Computed values

Ir(CH2CHCH2)3 on NH-precovered Ir(211) (7.7 NH/nm²), lateral cell area: 1.82 nm² / optB88-vdW//rev-vdW-DF2 (remark: a rough estimate, and no saddle) / energy cost of forcing the molecule through the layer, with respect to the gas 0.06 eV
adsorbed AlH(CH3)2 on the aluminum-terminated (110) surface of Al3Ta already bearing 8.6 CH3O per square nanometer, lateral cell area: 1.4 nm² / RPBE//rev-vdW-DF2 (remark: the layer has a lower arrangement that the search missed; a rough estimate, and no saddle; the path's top lies elsewhere) / energy cost of forcing the molecule through the layer, with respect to the gas 2.25 eV
Ru(EtCp)(dmpd) adsorbed on Ru(10-15) precovered with 5.9 NH per nm², 1.69 nm² cell, dmpd: 2,4-dimethylpentadienyl / rev-vdW-DF2 (remark: the search may have missed a lower arrangement of the layer; a rough estimate, and no saddle; the path's top lies elsewhere) / energy cost of forcing the molecule through the layer, with respect to the gas 0.75 eV
Al(CH3)2Cl adsorbed on aluminum-terminated RuAl(100) with a precoverage of 2.5 ethylcyclopentadienyl per nm², lateral cell area: 1.61 nm² / rev-vdW-DF2 (remark: the search may have missed a lower arrangement of the layer; a rough estimate, and no saddle) / energy cost of forcing the molecule through the layer, with respect to the gas 0.24 eV
TiF4 adsorbed on Al-terminated Al3Ti(110) precovered with 7.1 CH3 per nm², 1.4 nm² cell / r2SCAN+rVV10//rev-vdW-DF2 (remark: the layer has a lower arrangement that the search missed; the search may have missed a lower arrangement of the layer; the layer is metastable; a rough estimate, and no saddle) / energy cost of forcing the molecule through the layer, with respect to the gas 0.15 eV
AlCl3 adsorbed on Al/Ni-terminated NiAl(110) precovered with 8.5 CO per nm², 0.94 nm² cell / r2SCAN+rVV10//rev-vdW-DF2 (remark: a rough estimate, and no saddle; the path's top lies elsewhere) / energy cost of forcing the molecule through the layer, with respect to the gas 0.27 eV
Si2Cl6 adsorbed on the Co/Si-terminated (100) surface of CoSi at an acetylacetonate precoverage of 2.6 nm⁻², 1.56 nm² cell, acac: acetylacetonate / rev-vdW-DF2 (remark: a rough estimate, and no saddle) / energy cost of forcing the molecule through the layer, with respect to the gas 1.61 eV
Ti(N(CH3)2)2Cl2 adsorbed on Al-terminated γ-TiAl(110) precovered with 3.7 N(CH3)2 per nm², lateral cell area: 1.37 nm² / optB88-vdW//rev-vdW-DF2 (remark: a rough estimate, and no saddle) / energy cost of forcing the molecule through the layer, with respect to the gas 0.49 eV
adsorbed TaBr5 on the silicon-terminated (10-12) surface of TaSi2 already bearing 6.5 CH3 per square nanometer, lateral cell area: 1.53 nm² / rev-vdW-DF2 (remark: a rough estimate, and no saddle; the path's top lies elsewhere) / energy cost of forcing the molecule through the layer, with respect to the gas 1.19 eV
Al(CH3)3 on CH3-precovered Rh(211) (7.5 CH3/nm²), lateral cell area: 1.07 nm² / RPBE//rev-vdW-DF2 (remark: a rough estimate, and no saddle) / energy cost of forcing the molecule through the layer, with respect to the gas 2.14 eV
SiH3CH3 adsorbate on Si-terminated NbSi2(10-12) bearing 9.1 Cl atoms nm⁻², lateral cell area: 1.53 nm² / RPBE//rev-vdW-DF2 (remark: the layer has a lower arrangement that the search missed; the search may have missed a lower arrangement of the layer; may include a further rebuilding of the surface; a rough estimate, and no saddle) / energy cost of forcing the molecule through the layer, with respect to the gas 1.67 eV